[DFT-r2SCAN] MgPtGe [Pnma]: field gradient Vzz (Mg) = 1.00 ×10²¹ V/m², field gradient's asymmetry (Mg) = 0.35, quadrupole coupling size (Mg) = 4.83 MHz, highest NQR line (Mg) = 1.42 MHz, field gradient Vzz (Ge) = 5.93 ×10²¹ V/m², field gradient's asymmetry (Ge) = 0.93
[DFT-r2SCAN] SrNi6Al12 [R-3m]: field gradient Vzz (Sr) = 0.85 ×10²¹ V/m², field gradient's asymmetry (Sr) = 0.00, quadrupole coupling size (Sr) = 6.23 MHz, highest NQR line (Sr) = 1.04 MHz, field gradient Vzz (Ni) = 0.96 ×10²¹ V/m², field gradient's asymmetry (Ni) = 0.72
[DFT-r2SCAN] Pd4Pt5Ag2 [C2/m]: field gradient Vzz (Ag) = 0.83 ×10²¹ V/m², field gradient's asymmetry (Ag) = 0.61
[DFT-r2SCAN] alpha-YSF [P4/nmm]: field gradient Vzz (F) = 1.52 ×10²¹ V/m², field gradient's asymmetry (F) = 0.00
[r2SCAN+rVV10] Tb6NiBr10 [P-1]: field gradient Vzz (Ni) = -1.23 ×10²¹ V/m², field gradient's asymmetry (Ni) = 0.50, quadrupole coupling size (Ni) = 4.82 MHz, highest NQR line (Ni) = 2.51 MHz
[r2SCAN+rVV10] NaZnCl3 [C2/c]: field gradient Vzz (Zn) = -3.18 ×10²¹ V/m², field gradient's asymmetry (Zn) = 0.57, quadrupole coupling size (Zn) = 9.38 MHz, highest NQR line (Zn) = 2.66 MHz
[DFT-r2SCAN] Y4ZnS2 [Cmcm]: field gradient Vzz (Zn) = -1.78 ×10²¹ V/m², field gradient's asymmetry (Zn) = 0.05, quadrupole coupling size (Zn) = 5.25 MHz, highest NQR line (Zn) = 1.57 MHz, field gradient Vzz (S) = -0.52 ×10²¹ V/m², field gradient's asymmetry (S) = 0.85
[r2SCAN+U+rVV10] CsAgMoCl6 [P312]: field gradient Vzz (Cs) = -7.20 ×10²¹ V/m², field gradient's asymmetry (Cs) = 0.00, quadrupole coupling size (Cs) = 0.597 MHz, highest NQR line (Cs) = 0.128 MHz, field gradient Vzz (Ag) = 2.65 ×10²¹ V/m², field gradient's asymmetry (Ag) = 0.00
[r2SCAN+rVV10] RbK2SbBr8 [P-1]: field gradient Vzz (Rb) = -3.36 ×10²¹ V/m², field gradient's asymmetry (Rb) = 0.91, quadrupole coupling size (Rb) = 10.8 MHz, highest NQR line (Rb) = 6.13 MHz, field gradient Vzz (K) = -1.50 ×10²¹ V/m², field gradient's asymmetry (K) = 0.75
[DFT-r2SCAN] KPt5 [P6/mmm]: field gradient Vzz (K) = 1.84 ×10²¹ V/m², field gradient's asymmetry (K) = 0.00, quadrupole coupling size (K) = 2.68 MHz, highest NQR line (K) = 1.34 MHz
[r2SCAN+rVV10] Cs6PbCl8 [R-3]: field gradient Vzz (Cs) = 3.40 ×10²¹ V/m², field gradient's asymmetry (Cs) = 0.54, quadrupole coupling size (Cs) = 0.282 MHz, highest NQR line (Cs) = 0.058 MHz, field gradient Vzz (Pb) = 2.47 ×10²¹ V/m², field gradient's asymmetry (Pb) = 0.00
[r2SCAN+U] CrTiTaO6 [P-31c]: field gradient Vzz (O) = 4.89 ×10²¹ V/m², field gradient's asymmetry (O) = 0.58, quadrupole coupling size (O) = 3.03 MHz, highest NQR line (O) = 0.859 MHz
[DFT-r2SCAN] RbNiNpS4 [P21/m]: field gradient Vzz (Rb) = 3.12 ×10²¹ V/m², field gradient's asymmetry (Rb) = 0.03, quadrupole coupling size (Rb) = 10.1 MHz, highest NQR line (Rb) = 5.04 MHz, field gradient Vzz (Ni) = 5.76 ×10²¹ V/m², field gradient's asymmetry (Ni) = 0.78
[DFT-r2SCAN] NbNi6In [P4/mmm]: field gradient Vzz (Nb) = 1.91 ×10²¹ V/m², field gradient's asymmetry (Nb) = 0.00, quadrupole coupling size (Nb) = 14.8 MHz, highest NQR line (Nb) = 2.47 MHz, field gradient Vzz (In) = 1.03 ×10²¹ V/m², field gradient's asymmetry (In) = 0.00
[r2SCAN+rVV10] BaCaMgAsP [Cmc2_1]: field gradient Vzz (Ba) = 8.09 ×10²¹ V/m², field gradient's asymmetry (Ba) = 0.82, quadrupole coupling size (Ba) = 46.2 MHz, highest NQR line (Ba) = 25.5 MHz, field gradient Vzz (Ca) = 1.63 ×10²¹ V/m², field gradient's asymmetry (Ca) = 0.06
[DFT-r2SCAN] IrAgZn4 [C2/m]: field gradient Vzz (Ag) = 2.92 ×10²¹ V/m², field gradient's asymmetry (Ag) = 0.44